Simulation summary

At the PET-MAD-S 1.6 (machine-learned potential) level, a (10-10)-oriented surface of zinc oxide ZnO (14.2 Å film) shows a surface energy σ of 1.11 J m-2. According to AM05, the (110) surface of NbBi in I41md (8.2 Å film) (remark: doubtful: it includes the strain energy of another functional's geometry) has a surface energy σ of 0.89 J m-2. According to GGA-PBEsol, a (1 1 0)-oriented surface of tetragonal S2Si (11.7 Å film) has a surface energy σ of 0.70 J m-2. At the PET-OMat-S (machine-learned potential) level, the (100) surface of D023 TiAl3 in I4/mmm (9.7 Å film) shows a surface energy σ of 1.61 J m-2. According to GGA-PBE, a (1 1 0)-oriented surface of tetragonal vanadium manganese nitride VMnN in I41md, no. 109 (5.6 Å film) has a surface energy σ of 2.16 J m-2. According to LDA, a (11-20)-oriented surface of rhombohedral C2GeSi in R3m, no. 160 (9.5 Å film) (remark: doubtful: it includes the strain energy of another functional's geometry) has a surface energy σ of 2.16 J m-2. At the PET-OMat-S (machine-learned potential) level, the (10-11) surface of AuAg in R-3m (10.1 Å film) shows a surface energy σ of 0.78 J m-2. At the GGA-PBEsol level, a (1 0 0)-oriented surface of monoclinic GeSiTi in C2/c, no. 15 (8.5 Å film) shows a surface energy σ of 1.80 J m-2. At the GGA-PBEsol level, a (11-20)-oriented surface of trigonal gallium aluminum nitride GaAlN2 in P3m1, no. 156 (6.3 Å film) shows a surface energy σ of 2.11 J m-2. According to PET-OMAD-S (machine-learned potential), the (010) surface of α-ZrSi in Pnma (7.5 Å film) has a surface energy σ of 1.98 J m-2. According to revPBE, the (111) surface of IrAl3 in Pm-3m (8.9 Å film) (remark: doubtful: it includes the strain energy of another functional's geometry) has a surface energy σ of 0.83 J m-2. According to PET-MAD-S 1.6 (machine-learned potential), the (110) surface of chalcopyrite CuGaS2 in I-42d (3.8 Å film) has a surface energy σ of 0.45 J m-2. According to GGA-PBE, a (0001)-oriented surface of hexagonal Li-Bi compound Li3Bi in P63/mmc, no. 194 (4.2 Å film) (remark: doubtful: it includes the strain energy of another functional's geometry) has a surface energy σ of 0.36 J m-2. At the LDA level, a (1 0 0)-oriented surface of tetragonal La-Pd-Ga compound LaPdGa3 in I-4m2, no. 119 (4.2 Å film) shows a surface energy σ of 1.29 J m-2. According to GGA-PBEsol, a (1 0 0)-oriented surface of orthorhombic As4Ga2In3Sb in Imm2, no. 44 (8.5 Å film) has a surface energy σ of 0.52 J m-2. According to PET-OMat-S (machine-learned potential), a (1 1 0)-oriented surface of tetragonal zirconium titanium nitride Zr2TiN3 in I4/mmm, no. 139 (9.0 Å film) has a surface energy σ of 1.10 J m-2. At the GGA-PBEsol level, a (11-20)-oriented surface of rhombohedral COTi2 in R-3m, no. 166 (6.0 Å film) shows a surface energy σ of 2.93 J m-2. At the GGA-PBE level, a (0001)-oriented surface of C40 NbSi2 in P6422, no. 181 (11.0 Å film) shows a surface energy σ of 2.28 J m-2. At the LDA level, the (111) surface of L12 TiZn3 in Pm-3m (4.5 Å film) (remark: doubtful: it includes the strain energy of another functional's geometry) shows a surface energy σ of 1.58 J m-2. At the GGA-PBE level, the (100) surface of ScInO3 in C2/m (17.3 Å film) shows a surface energy σ of 1.00 J m-2. At the MACE-MPA-0 (machine-learned potential) level, the (100) surface of HfZrS4 in I-4m2 (10.1 Å film) shows a surface energy σ of 0.22 J m-2. According to MACE-MPA-0 (machine-learned potential), a (11-20)-oriented surface of hexagonal hafnium zirconium carbide HfZrC2 in P-6m2, no. 187 (5.0 Å film) has a surface energy σ of 2.99 J m-2. According to GGA-PBEsol, a (11-20)-oriented surface of WC-type NNb in P-6m2, no. 187 (8.8 Å film) has a surface energy σ of 3.22 J m-2. According to PET-OMat-S (machine-learned potential), a (1 0 0)-oriented surface of orthorhombic scandium niobium silicide ScNbSi2 in Pmn21, no. 31 (7.4 Å film) has a surface energy σ of 1.65 J m-2.